Calculated properties

At the DFT (r2SCAN) level, orthorhombic Co4 Nb2 Pt1 W1 (space group Pmmm) shows a volume of 13.2 Å³/atom. According to DFT (PBEsol), tetragonal Mn5 Ta4 Ti1 (space group P4/mmm) has a single-crystal elastic constant C33 of 463.1 GPa, a single-crystal elastic constant C44 of 77.49 GPa, a Poisson's ratio (Hill) of 0.310, a longitudinal wave velocity of the polycrystalline aggregate of 5.500 km/s, an isotropic aggregate V_S of 2.885 km/s and a Debye temperature derived from elastic moduli of 402.0 K. According to DFT (PBEsol), tetragonal barium peroxide has a bulk elastic modulus of 79 GPa. When it is measured, the bulk modulus is 105 GPa. According to DFT (r2SCAN), tetragonal Hg1 Pb3 Te4 (space group P4/mmm) (2 GPa) (remark: doubtful: the average over energy may be far from the value at the Fermi level itself, and can even change the other way) has a DOS within ~0.2 eV of E_F of 0.321 states/eV per atom.